Fe1 Ga1 Ir1 O6 (P-31c) by r²SCAN+U shifted to the HSE06 gap → refractive index at long wavelengths 3.24, electronic permittivity 10.5, refractive index at 589 nm 3.55, birefringence at long wavelengths 0.342, birefringence at 589 nm 0.555, onset of direct absorption at 1 per μm 1.25 eV
Tl2POF5 (I4mm) by r²SCAN+rVV10 shifted to the HSE06 gap → refractive index at long wavelengths 1.73, electronic permittivity 2.98, refractive index at 589 nm 1.76, birefringence at long wavelengths 0.046, birefringence at 589 nm 0.055, Abbe number 35